Simulation summary

formula; symmetry; case; method; remark; result
Ti₅Si₃; P6₃/mcm, no. 193; Tiᵢ; RPBE + transition-state theory with r2SCAN vibrations; "the same calculation in r2SCAN missed its lab check on diffusion in compounds; its lowest form is Ti on Si's site plus Si interstitial; a lower path may exist; uses lower magnetic states in which it wasn't relaxed"; log10 D_defect (cm²/s) at 300 °C, in-plane (⊥ c) -23.4
gas-phase ion-pair dissociation e⁻ + SiClBr → SiCl⁺ + Br⁻ + e⁻; -; -; PBE0-D3(BJ)//ωB97X-D3(BJ); not checked against measurements; thermodynamic threshold energy at 0 K 7.92 eV
gas-phase dissociation ZrMeCl⁻ → ZrMe⁻ + Cl; -; -; ωB97M-V//ωB97X-D3(BJ); not checked against measurements; E_diss at 0 K 5.64 eV
amorphous SiO₂ with 4.1 OH/nm²; -; band of the antisymmetric deformation of CH3 bonded to O (4 modes per cell) at the reacting site after the step O-H* + SiPh(OMe)3 → O-SiPh(OMe)2* + MeOH, 1.5 nm² cell; rev-vdW-DF2; "such values missed their lab check in r2SCAN+rVV10; one small patch, and a learned potential made the glass; the product may have lower forms"; intensity-weighted centroid of the harmonic frequencies 1446 cm-1
cleavage of nitrogen from surface-bound CH₂N, with CH₂ and N both staying adsorbed, on C54-TiSi₂(111) terminated by silicon; -; -; optB88-vdW//rev-vdW-DF2; the same calculation in rev-vdW-DF2 missed its lab check; intrinsic activation energy of the surface step, from the adsorbed reactant 0.73 eV
B at the Σ11 (332)[1-10] symmetric tilt grain boundary in bcc Mo; -; one solute atom per 0.93 nm²; DFT-PBEsol; only its sign in r2SCAN was checked against measurements; solute-induced change in the work of separation per solute atom in the Rice-Wang model, solute staying where cleavage leaves it (negative = embrittling) 0.32 eV
gas-phase dissociative ionization e⁻ + Ir(allyl)2 → Ir(allyl) + allyl⁺ + 2 e⁻; -; -; B2GP-PLYP-D3(BJ)//ωB97X-D3(BJ); not checked against measurements; thermodynamic threshold energy at 0 K 11.56 eV
aqueous-phase reaction between Si(OH)₂(CH₃)₂ and HF forming SiF(OH)(CH₃)₂ and H₂O; -; undissociated molecules at 1 mol/L in pure water, no explicit solvent; ωB97M-V/SMD//B3LYP-D4; "checked against only a few measurements; the continuum hydrates HF too weakly"; "Gibbs free energy of reaction at 25 °C -42.7 kJ mol⁻¹; electronic reaction energy -51.4 kJ mol⁻¹"
amorphous InGaZnO₄ generated with a cooling rate of 3 K/ps; -; "O atom (bonded to 1 In, 1 Ga and 1 Zn; to 2 In, 1 Ga and 1 Zn without the defect; 3.99 Å from the defect) at interstitial H (charge -1; as a hydroxyl; nearest metals Zn at 2.3 Å, Zn at 2.5 Å, In at 2.6 Å, In at 2.6 Å and Ga at 3.0 Å)"; DFT-r2SCAN; "such values missed their lab check; a learned potential made the glass; it may ionize in a larger cell; metals trap two of the electrons, and in HSE06 such forms are almost never as stable as charge +1"; "oxygen-17 quadrupolar coupling C_Q 5.54 MHz; EFG asymmetry parameter η 0.40"
wurtzite ZnO; P63mc; As on O's site, in its lowest form at each charge; DFT-HSE06; "it may have changed its form; not checked against measurements"; change in defect formation energy at -2% biaxial strain in the (001) plane for charge state +1, with the Fermi level at the VBM 223 meV
Rh2Si; Pnma; r2SCAN structure, axes b < a < c; DFT-r2SCAN; -; Fermi velocity averaged over the Fermi surface 2.80 ×10⁵ m/s
clean RuAl(110) surface; -; "surface Ru atom (bonded to 6 Al and 4 Ru, and to 2 C of the adsorbate; 0.2 Å above the adsorbate-free surface's top heavy atom; one of 2 alike) beside intact adsorbed CpH, coverage 1.00 per nm²"; RPBE ΔSCF on r2SCAN+rVV10 geometries; "its lab check passed, but had no case like this; its calibration, in a metal, may not carry over"; binding energy of the Ru 3d5/2 photoemission line (zero at the Fermi level, calibrated using one measured line) 278.99 eV
otherwise H-covered Si(111); -; reaction Ge2H6(g) → Ge2H5* + H* (dissociative adsorption) at two neighbouring top atoms (bare Si and bare Si), 1.15 nm² cell; transition-state theory on r2SCAN+rVV10; this method missed its lab check on barriers; "log10(k/s⁻¹) from the adsorbed state at 800 °C 11.7; log10(k/s⁻¹) from the adsorbed state at 1000 °C 11.8"
polar orthorhombic Hf₀.₅Zr₀.₅O₂ with Ge substituting for 6.25% of the cations; -; (001) film at +1% biaxial strain, one quasi-random Hf15Zr15Ge2O64 cell, uniform polarization reversal with the polar and spacer layers swapping roles; r2SCAN+rVV10; not checked against measurements; "reaction energy of polarization switching, E_final − E_initial, without dopant rearrangement -0.2 meV per formula unit; Ps = ΔP/2 along the c axis 39.9 μC cm⁻²"
O vacancy with added F near the interface of SiO2 on Si0.75Ge0.25(001) strained to Si; -; 1.8 Å into the amorphous SiO2 from interface 1; DFT-HSE06; one site in one model; "net spin polarization N↑ − N↓ in charge state -1 0.00 μB; shortest bond length of the F atom, to Si, charge state -1 1.588 Å; intrinsic atomic orbital (IAO) partial charge of F in charge state -1 -0.55 e"
Al₃Zr₅C; P6₃/mcm, no. 193; r2SCAN structure; LAK; -; "ballistic conductance per unit area across the (0001) plane 0.782 ×10¹⁵ S/m²; ballistic conductance per unit area across the (10-10) plane 0.240 ×10¹⁵ S/m²; ballistic conductance per unit area across the (11-20) plane 0.240 ×10¹⁵ S/m²; ballistic conductance per unit area across the (10-11) plane 0.634 ×10¹⁵ S/m²"
gas-phase reaction HfCp2Cl2 + SiH3NHSiH3 → Hf(N(SiH3)2)CpCl2 + CpH; -; "second reactant: a molecular model of an imide bridge; surface modeled: silicon nitride"; r2SCAN-D4//ωB97X-D3(BJ); not checked against measurements; ΔH‡(298 K) relative to separated reactants on the singlet surface 105.8 kJ mol⁻¹
BH3 adsorbed on Ru(0001) precovered with 11.8 F per nm²; -; 1.02 nm² cell; r2SCAN+rVV10//rev-vdW-DF2; the same calculation in rev-vdW-DF2 missed its lab check on clean surfaces; "adsorption energy ΔE_ads (exothermic negative) -1.54 eV; change in adsorbate binding energy from the clean surface (positive = weakened, negative = strengthened) 1.80 eV"
alpha-Al₂O₃; R-3c, no. 167; Te_O, charge 0; DFT-r2SCAN; such values missed their lab check; initial-state O 1s BE shift vs. the perfect crystal (avg. of 2 atoms, 3.9 Å from defect center) 0.47 eV
layer of SiCl adsorbed on the nickel/silicon-terminated (010) face of NiSi (indexed with b < a < c); -; 1.16 nm² cell; r2SCAN+rVV10//rev-vdW-DF2; "not checked against measurements; the surface itself rearranges"; average formation energy per adsorbate at a coverage of 10.4 nm⁻², relative to gas-phase SiH₄, HCl and H₂ -1.34 eV
amorphous In-Ga-Zn oxide (In:Ga:Zn = 5:1:6); -; "In atom (bonded to 5 O; 3.54 Å from the defect) at an O vacancy (charge 0; the missing O was bonded to 2 In, 1 Ga and 1 Zn; nearest metals Ga at 1.6 Å, In at 1.8 Å, Zn at 2.3 Å, In at 2.7 Å and In at 3.5 Å)"; DFT-r2SCAN; "such values missed their lab check, which had only other elements; a learned potential made the glass; the sign means little, as η is near 1"; "nuclear quadrupole interaction constant C_Q(¹¹⁵In) -133 MHz; EFG asymmetry parameter η 0.97"
reaction Mo((CH3)3CN)2(N(CH3)2)2(g) + 4 SiH3Cl(g) → MoSi2(s) + (CH3)3CNH2(g) + CH3C(CH2)CH3(g) + 2 CH3NCH2(g) + 2 SiCl2(g) + 5 H2(g) + NH3(g); -; -; ωB97M(2) with measured sublimation enthalpies and rev-vdW-DF2's formation energy of the solid; the same calculation in ωB97M-V missed its lab check; change in enthalpy on reaction, ΔH, at 298 K 2.03 eV
the reaction Ni(EtCp)* → Ni* + (EtCp)* on Ni-terminated δ-Ni2Si(100) (axes b < a < c); -; -; RPBE//rev-vdW-DF2; -; intrinsic activation energy of the surface step, from the adsorbed reactant 0.75 eV
monoclinic Ga₂O₃; -; As_O, on the O site with 4 Ga neighbours at a mean 2.01 Å, net spin 0 μB at charge +3 and 1 μB at charge +2, in a metastable form at charge +2; DFT-r2SCAN; "it has rearranged away from the named sites; one charge is never the lowest (negative U); from an extrapolated curve; such values missed their lab check"; "energy released on relaxing charge state +2 from the equilibrium geometry of charge state +3 to its own 1.45 eV; Huang–Rhys factor in charge state +2, starting from the geometry of charge state +3 41"
gas-phase ion-pair formation e⁻ + Si(NMe2)(OEt) → Si(OEt)⁺ + NMe2⁻ + e⁻; -; -; PBE0-D3(BJ)//ωB97X-D3(BJ); not checked against measurements; thermodynamic threshold energy at 0 K 9.63 eV
splitting of the Si–N linkage of Si(OSiH₃)₂(NH₂)-NHSiH₃ (a molecular model of silicon oxynitride) by the OH⁻ anion in aqueous media; -; 3 further explicit waters, etchant at 1 mol/L, associative path; ωB97M-V/C-PCM//B3LYP-D4; "this method missed its lab check; the change with temperature is unreliable; probably overstates the barrier, as another protonated group would leave first; ωB97M-V's Si-N barriers are far below those from measured etch rates"; base-10 logarithm of the per-bond Eyring rate in s⁻¹ at 80 °C and an etchant concentration of 1 mol L⁻¹ 4.1
vacuum-separated HfO₂ (-101) slab containing 8 cation layers and constructed from the monoclinic structure (space group P21/c); -; with 1 × (O replaced by NH) on each face per 35 Å² cell; r2SCAN+rVV10; not checked against measurements; "average cation Bader charge in cation layer 1 from the surface (averaged over both surfaces) 2.55 e; average cation Bader charge in cation layer 2 from the surface (averaged over both surfaces) 2.65 e; average cation Bader charge in cation layer 3 from the surface (averaged over both surfaces) 2.65 e; average cation Bader charge in cation layer 4 from the surface (averaged over both surfaces) 2.65 e"
an O vacancy holding two H in amorphous In-Ga oxide (In:Ga = 3:1); -; -; DFT-HSE06; "a learned potential made the glass; not checked against measurements; the RPA puts such levels lower in energy"; "standard deviation over sites of the Fermi level at which charge states +2 and 0 have equal formation energy 0.16 eV; standard deviation among sites of the charge-state transition level (+2/0), after any energetically downhill hop in either charge state 0.14 eV"
gaseous tricarbonyl(nitrosyl)cobalt (Co(CO)3(NO)); -; N atom (bonded to O and Co), isolated molecule; r2SCAN ΔSCF on r2SCAN+rVV10 geometries; -; "N 1s photoelectron peak position on a vacuum-referenced binding-energy scale calibrated with one experimental line 408.51 eV; ΔEB(N 1s) relative to N bound to 3 H in NH₃(g) 2.99 eV; initial-state component of the N 1s binding energy shift with respect to N coordinated by 3 H atoms in gaseous NH₃ 5.53 eV; core-hole screening part of the N 1s CLS relative to N coordinated to 3 H in an isolated NH₃ molecule -2.54 eV"
intermediate in the gas-phase ligand-exchange reaction RhCl₃ + Al(C₂H₅)₃ → Rh(C₂H₅)Cl₂ + Al(C₂H₅)₂Cl; -; singlet, with both the old and the new bonds; ωB97X-D3(BJ); -; "r_Al–Cl (bond formed during the reaction) 2.18 Å; MBO(Al–Cl) for the bond formed during the reaction 0.82"
Sn₄Ni₃; C2/m, no. 12; r2SCAN structure, axes b < c < a; LAK + Boltzmann transport with a constant mean free path; not checked against measurements; "orbital MR (B ⊥ I, Bλ = 100 T nm, three-axis average) 1.5 %; orbital MR (B ⊥ I, Bλ = 1000 T nm, three-axis average) 42 %; three-axis-averaged longitudinal orbital magnetoresistance at Bλ = 100 T·nm 0.76 %; three-axis-averaged longitudinal orbital magnetoresistance at Bλ = 1000 T·nm 21 %"
Rh(PF₃)₂* → Rh(PF₃)* + PF₃* on Si-terminated RhSi(011) (MnP-type, b < a < c); -; -; optB88-vdW//rev-vdW-DF2; the same calculation in rev-vdW-DF2 missed its lab check; intrinsic activation energy of the surface step, from the adsorbed reactant 1.37 eV